First-principles data

We ran DFT (PBEsol) on the (11-20) CuNi3 surface (No. 166) (3.7 Å film) and found that its net magnetic moment μ is 0.53 μB per atom.
When silicon substituting for oxygen in CoO2Pd delafossite (1 in 14) is calculated with DFT (r2SCAN), the a-axis lattice constant is 2.833 angstrom, the unit cell dimension c is 18.31 angstrom, the ⟨d_NN⟩ (dopant site, 4-fold coordination) is 2.135 angstrom and the relative variation of the volume per atom is 3.676 %.
We ran r²SCAN+D3(BJ) on the (100) AlBP2 surface (No. 31) (12.1 Å film) and found that its CBM depth below vacuum is 3.84 eV.
When Cs2TlRuF6 (Fm-3m) is calculated with DFT (r2SCAN), the net magnetic moment μ is 0.10 μB per atom.
When arsenic substituting for selenium (5-fold site) in MnSe (No. 38) (1 in 12) is calculated with B3LYP, the calculated widest DOS gap near the Fermi level E_F is 1.289 eV, the calculated occupied-unoccupied gap is 1.083 eV, the total spin magnetic moment of the cell is 1 μB and the largest atomic spin magnetic moment is 4.500 μB. Measurements on undoped MnSe (NaCl type, Fm-3m) find a band gap of 2.5 eV.
When AlGa4InP4Sb2 (No. 8) is calculated with DFT (r2SCAN), the mean atomic volume is 23.9 Å³ per atom.
When the (110) Al2B2Fe3 surface (No. 65) (5.7 Å film) is calculated with hybrid DFT (HSE06), the mean density of states in a window of roughly ±0.2 eV centred on E_F is 0.194 states/eV per atom, the degree of spin polarisation around E_F is 24.10 % and the largest atomic spin magnetic moment is 2.875 μB.
When a neutral vacant chromium site in CrHf4N5 (No. 166) (40-atom cell, from the pure elements) is calculated with DFT (PBEsol), the defect formation energy is 0.40 eV.
When CCr2Ga (No. 160) is calculated with DFT (PBEsol), the mean density of states in a window of roughly ±0.2 eV centred on E_F is 0.715 states/eV per atom, the average band velocity magnitude at E_F is 2.854 10⁵ m/s, the Voigt–Reuss–Hill shear modulus is 139.6 GPa, the modulus of elasticity (Hill average) is 342.2 GPa, the C11 is 387.6 GPa and the C12 is 97.75 GPa.
We ran r²SCAN+D3(BJ)-ATM on a neutral Si interstitial in CaZn4Si3 (P4/mmm) (32-atom cell) and found that its mean density of states in a window of roughly ±0.4 eV centred on E_F is 0.203 states/eV per atom.
When cadmium substituting for scandium in Bi2InO6Sc (No. 146) (25% Cd) is calculated with DSH, the calculated widest DOS gap near the Fermi level E_F is 2.527 eV, the calculated occupied-unoccupied gap is 2.009 eV, the total spin magnetic moment of the cell is 1 μB and the largest atomic spin magnetic moment is 0.230 μB.
We ran DFT (PBEsol) on silver substituting for nickel (site 4 of 4) in Fe2MnNi9 (No. 65) (5.56% Ag) and found that its mean density of states in a window of roughly ±0.4 eV centred on E_F is 0.825 states/eV per atom, its degree of spin polarisation around E_F is -38.44 %, its total spin magnetic moment of the cell is 28.25 μB and its largest atomic spin magnetic moment is 3.304 μB.
We ran DFT (PBEsol) on a (110) film of InNiPdY (about 9 Å thick, with Pb for the outermost In) and found that its nearest-neighbor distance averaged over all atoms is 2.699 angstrom, its vertical height h between the lowest and highest atoms is 7.435 angstrom and its substituent–host NN distance in the slab is 2.762 angstrom.
When copper substituting for nickel in L12 Ni3Pt (1 in 24) is calculated with hybrid DFT (HSE06) (remark: doubtful: the cell isn't fully relaxed), the mean density of states in a window of roughly ±0.4 eV centred on E_F is 0.376 states/eV per atom, the degree of spin polarisation around E_F is -56.85 %, the total spin magnetic moment of the cell is 24.7 μB and the largest atomic spin magnetic moment is 1.211 μB.
We ran PET-OMat-S (machine-learned potential) on InPSr (No. 129) and found that its Voigt–Reuss–Hill shear modulus is 22.10 GPa, its modulus of elasticity (Hill average) is 54.70 GPa, its C11 is 61.60 GPa, its C12 is 33.50 GPa, its C13 is 10.47 GPa and its C33 is 80.98 GPa.
We ran HSE06+D3(BJ) on phosphorus substituting for selenium (6-fold site) in Bi3Se4 (No. 166) (1 in 16) and found that its ΔE_sub is 0.44 eV.